HSE06 predicts that H_i in low-density a-InGaZnO₄ (ρ = 5.24 g/cm³) (EF at CBM, ½H₂ as reference state, 168-atom structure no. 6) (remark: a learned potential made the glass; not checked against measurements; includes a lasting rearrangement of the glass) has a formation energy at the most stable site (charge -1, as a hydroxyl beside two trapped electrons) of -0.18 eV.